First-principles data

compound	symmetry	case	functional	remark	calculated E_g (direct) [eV]
Cd4TeSe2S	P-42m, no. 111	-	HSE06 hybrid DFT	-	1.158
TiHfS4	Cmmm, no. 65	+4.5% biaxial strain in the (001) plane	DFT (PBE)	doubtful: the gap is so narrow that the bands may be crossed or inverted	0.023